Simulation summary

Calculations on Mo(PF3)6 adsorbed on Si-terminated tetragonal MoSi2(112) precovered with 3.6 I per nm² (1.65 nm² cell) with r²SCAN+rVV10//rev-vdW-DF2 (remark: the same calculation in rev-vdW-DF2 missed its lab check on clean surfaces) yield an adsorption energy E_ads (negative = bound) of -0.74 eV and an adsorption energy difference from the bare surface (positive if weaker) of -0.10 eV.

With RPBE//rev-vdW-DF2, we obtain for Al(C2H5)3 adsorbed on Al-terminated RuAl(100) precovered with 11.2 F per nm² (1.07 nm² cell) (remark: the same calculation in rev-vdW-DF2 missed its lab check on clean surfaces; the layer rearranges into a higher form than its reference, and a lower one may exist; it may split as it lands) an adsorption energy E_ads (negative = bound) of -0.15 eV.

Calculations on C2H6 adsorbed on bare rutile SnO2(110) (coverage 0.78 per nm², intact) with ωB97M-V//r²SCAN+rVV10 (remark: depends on the slab's thickness) yield an adsorption energy (negative if bound) of -0.61 eV.

Calculations on SiH2I2/IrSi(011) (b < a < c setting, Si-terminated) with 8.3 I/nm² preadsorbed (1.57 nm² cell) with optB88-vdW//rev-vdW-DF2 (remark: the same calculation in rev-vdW-DF2 missed its lab check on clean surfaces) yield an adsorption energy E_ads (negative = bound) of -0.69 eV.

With r²SCAN+rVV10//rev-vdW-DF2, we obtain for CH3OH(ad) on a Rh(211) slab preloaded with 1.7 acac ligands per nm² (1.78 nm² cell, acac: acetylacetonate) (remark: the same calculation in rev-vdW-DF2 missed its lab check on clean surfaces; the slab's lower magnetic state isn't used) an adsorption energy E_ads (negative = bound) of -1.22 eV.

Calculations on Al(CH3CH(CH2)CH3)2(acac) adsorbed on Al/Cu-terminated θ-CuAl2(101) (acac: acetylacetonate) with optB88-vdW//rev-vdW-DF2 (remark: the same calculation in rev-vdW-DF2 missed its lab check) yield an adsorption energy E_ads (negative = bound) of -1.40 eV and an energy of formation from Al(s), CH4(g), H2O(g) and H2(g) of 6.73 eV.

Calculations on O3 adsorbed on bare monoclinic WO3(001) (coverage 0.92 per nm², intact) with rev-vdW-DF2//r²SCAN+rVV10 yield an adsorption energy (negative if bound) of -0.50 eV.

With rev-vdW-DF2//r²SCAN+rVV10, we obtain for SiH2I2 adsorbed on bare In0.5Ga0.5As(110) (coverage 0.69 per nm², intact) (remark: the same calculation in r2SCAN+rVV10 missed its lab check; the alloy is an ordered stand-in; at best metastable, as a reacted form is lower in r2SCAN+rVV10) an adsorption energy (negative if bound) of -0.72 eV.